Simulation summary

Q: What does HISS give for V_O–F complex near the a-SiO2/a-InGaZnO4 interface, model 2 (1.2 Å into the amorphous InGaZnO4 from interface 1) (remark: one site in one model; the defect moves or rebonds away from this site; a nearby site is lower; a lower structure may be missing; not checked against measurements)?
A: The E_b(F) at E_F = E_V of a-InGaZnO4 (vs. free F atom, E_b > 0 means bound) is 1.82 eV and the energy released on binding a free F atom, with the Fermi level at mid-gap of amorphous InGaZnO4 is 3.60 eV.